Computed values

1. Fm-3m PtIn2(111)/Cmcm tantalum monoboride (010) stack: r2SCAN+rVV10 W_sep 3.40 J/m^2, shortest interatomic distance across the interface 2.35 Å, Φ(PtIn2) − Φ(TaB) -0.13 eV
2. Fm-3m rubidium hexachlorotellurate (100)/Ibam Ba2ZnBi2(010) stack: r2SCAN+rVV10 W_sep 0.25 J/m^2, shortest interatomic distance across the interface 3.13 Å, interface dipole potential step ΔV -0.25 eV
3. rhenium(0001) deposited on nickel germanide (111): r2SCAN+rVV10 W_sep 3.98 J/m^2, metal–substrate work of adhesion Wa (not exceeding 2σ_metal) 3.98 J/m^2, wetting angle 76 deg, separation between the metal and substrate slabs 1.98 Å
4. Pnma SRO(100)/P-3m1 BaMg2Sb2(10-11) stack: r2SCAN+rVV10 (remark: this method failed a lab check: work of separation) W_sep 1.27 J/m^2